Computed values

[r2SCAN ΔSCF on r2SCAN+rVV10 geometries] uncovered, distorted (100) face of TaN in its cubic phase, surface Ta atom (bonded to 5 N, and to N of the adsorbate; 0.5 Å below the adsorbate-free surface's top heavy atom) beside reacted SiMe3(NMe2) (split into C3H9Si (on N) and C2H6N (on Ta)), coverage 0.65 per nm² (remark: its lab check passed, but had no case like this; the thin slab distorts; the surface is metastable, as it has a lower form; the slab is probably too thin, so it may be 0.4 eV off; other products may be lower): tantalum 4f7/2 core-electron binding energy shift (ΔCEBE) from the same level in the substrate = -0.15 eV, Ta 4f7/2 BE shift from the substrate line (initial-state part only) = -0.25 eV, final-state (screening) contribution to the Ta 4f7/2 binding energy shift from the substrate line = 0.10 eV